DFT results

interstitial Ir atom in organosilicate glass (SiCOH) with one methyl per three Si atoms, charge +1, mean over cells by DFT (r2SCAN) (remark: the glass is a bond-switching model; a saddle is unconfirmed; an electronic state is unsure) → Bader charge of Ir at the highest-energy point of the migration path 0.59 e, total magnetisation at the diffusion saddle point 0.7 μ_B, distance between Ir and the closest neighboring atom in the activated state of migration 1.52 Å, host strain energy at the saddle point of the hop 7.67 eV
Cu grain-boundary diffusion in the Σ = 11 (113)[1-10] symmetric tilt GB of FCC Al by RPBE (remark: the same calculation in r2SCAN missed its lab check) → Cu_Al–V_Al pair migration barrier along [1-10] 0.31 eV, Cu_Al–V_Al pair migration barrier along [33-2] 0.51 eV, Cu interstitial(cy) migration barrier along [1-10] 1.07 eV, Cu interstitial(cy) migration barrier along [33-2] 1.18 eV